RPBE//rev-vdW-DF2 predicts that the reaction Rh(CH2CHCHCH2)(Cp)* + O* → Rh(CH2CHCHCH2)* + cyclo[CH(O)CHCHCHCH]* on Rh(100) (remark: this method puts whole depositions too far uphill; an adsorbate's ring lies on the surface, and has nearly left its metal) has a reaction energy E_rxn, non-interacting separate adsorbates of -0.31 eV.
DD-r2SCAN + one-dimensional multiphonon theory with HSE06 coupling predicts that a complex of a zinc-on-gallium antisite and the gallium vacancy in indium gallium zinc oxide [P2/m] (with its cations ordered, net spin 0 μB at charge -2 and 1 μB at charge -3, in a metastable form at charge -2) (remark: one charge is never the lowest (negative U); may be a broken-symmetry spin state; the pair isn't bound at some charges; the carrier changes its orbital on the way; from an extrapolated curve; such values missed their lab check badly, and real capture can be far faster) has a direct MPE hole capture cross section at 300 K (initial charge -3) of 2.8e-15 cm².
DFT (r2SCAN) gives Zn on Al's site next to Zr on Al's site in wurtzite AlN [P63mc] (in its lowest form at each charge) (remark: not checked against measurements) a relaxation volume in charge state 0 of 11.9 Å³, a slope of the defect formation energy versus biaxial strain in the (001) plane (tensile positive) for charge state 0 of -288 meV/%, a lowest slope of formation energy vs. tensile strain among defect orientations, uniaxial stress along [100], charge 0 of -104 meV/% and a strain derivative of the defect formation energy for uniaxial stress along [100] (tensile strain positive), charge state 0, maximum over defect orientations of -100 meV/%.
DFT (r2SCAN) gives an O atom (bonded to 4 In; 3.39 Å from the defect) at an O vacancy holding two H (charge +2; as one H on metal and a hydroxyl; the missing O was bonded to 3 In and 1 Ga; nearest metals In at 2.1 Å, Ga at 2.2 Å, In at 2.2 Å, In at 2.5 Å and In at 3.4 Å) in amorphous In-Ga oxide (In:Ga = 3:1) (remark: not checked against measurements; a learned potential made the glass; without the cell's charged background, about 0.2 eV higher per unit of positive charge; with the core hole its sign may differ) an O 1s BE shift (initial state only) vs. mean O BE of the defect-free film of -0.05 eV and an initial-state ΔBE(O 1s) vs. the same atom without the defect of 0.10 eV.
HSE06 ΔSCF on r2SCAN+rVV10 geometries predicts that a C atom (in C6H15O3Si; bonded to 2 H, O and C; C-O 1.45 Å, C-C 1.51 Å; one of 2 alike) of reacted Si(OEt)4 (split into C6H15O3Si (on Hf and O) and C2H5O (on Hf)) on clean (001) face of HfO2 in the monoclinic phase (coverage 0.95 per nm²) (remark: its lab check passed, but had no case like this; the surface is metastable, as it has a lower form; other products may be lower) has a C 1s binding energy (referenced to the vacuum level of the adsorbate-free surface, calibrated to one measured line) of 292.74 eV.
rev-vdW-DF2 predicts that the band of the in-plane vibration of H bonded to three Mo (mixed with the up-and-down vibration of H bonded to three Mo; the higher in wavenumber of 2 such; one mode per cell) at the reacting site after the step NMe2* → MeN=CH2* + H* (earlier: NMe2 is adsorbed alone) on bare Mo(110) (1.1 nm² cell) (remark: such values missed their lab check in r2SCAN+rVV10; the product may have lower forms) has a vibrational frequency in the harmonic approximation of 801 cm^-1.
CCSD(T)//ωB97X-D3(BJ) predicts that the gas-phase dissociative ionization e⁻ + RhCp(PH3) → Rh(PH3)⁺ + Cp + 2 e⁻ (remark: not checked against measurements; a large triples correction; a ground state's spin is unsure) has a thermochemical onset at 0 K of 10.04 eV.
HSE06-D3(BJ)//r2SCAN+rVV10 with a ωB97M-V cluster correction gives the etch step H(g) → H (on its neighbour Si), with the surface's Si-Si parted (the first reaction of H• near the Si-Si back bond of (*GeCl)(*Si)2SiCl) on Si0.5Ge0.5(100)-(2×1), with one Cl on each dimer atom (near the site: one Si atom starts bonded to Si at 2.36, Si at 2.36, Si at 2.39, Ge at 2.41 Å, 1.22 nm² cell) (remark: not checked against measurements; one random arrangement of the alloy) a reactant adsorption energy before reaction (negative means binding) of -0.01 eV and an energy change from the separated reactants to the product of -0.96 eV.